According to DD-RSH-CAM, MgCdZn4O6 [Pmm2] has a computed min. direct gap of 3.447 eV. According to r2SCAN+rVV10, NiMoTi2 [Cmmm, no. 65] has a N(E) within ~0.4 eV of EF of 0.870 states/eV per atom. At the HISS level, ordered Pb2CdSe2.5S0.5 [C2/m, no. 12] (remark: doubtful: it includes the strain energy of another functional's geometry) shows an alloy formation enthalpy from the Immm parent compounds Pb2CdS3 and Pb2CdSe3 of 1.137 meV/atom. At the SevenNet-l3i5 (machine-learned potential) level, PtCdH6 [R-3, no. 148] shows a K0 of 19 GPa. According to PBEsol, TlCsTe [P3m1, no. 156] has a K0 of 15 GPa. According to r2SCAN+D3(BJ), BiSbAlS4Br [Cm] has a wavenumber of the lowest-lying optical phonon at the Brillouin zone centre (negative if imaginary) of 50.92 cm-1. According to SevenNet-l3i5 (machine-learned potential), In4Sc3Y [I4/mmm, no. 139] has a mean atomic volume of 23.7 A^3/atom. According to PET-MAD-S 1.6 (machine-learned potential), Sn5C4Ge [I-4] has a formation energy of 0.72 eV/atom. According to PET-OMat-S (machine-learned potential), HfIrCu [Cmcm] (-1.6% biaxial strain in the (010) plane) has a mean atomic volume of 16.1 A^3/atom. At the MACE-MPA-0 (machine-learned potential) level, ZnCuSr2N [P4/mmm, no. 123] shows a wavenumber of the lowest-lying optical phonon at the Brillouin zone centre (negative if imaginary) of 39.95 cm-1. At the rev-vdW-DF2 level, Ga2PdHf [P4/mmm, no. 123] (remark: without LO-TO splitting) shows a top zone-centre optical mode of 211 cm-1. At the PBEsol level, GaCuNa2F6 [C2/m, no. 12] (remark: without LO-TO splitting) shows a top zone-centre optical mode of 573 cm-1.